Calculated properties

HfSSe [P1], Sb substituting for Se (site 1 of 5), 1 in 10; r2SCAN+D3(BJ); substitution energy 2.89 eV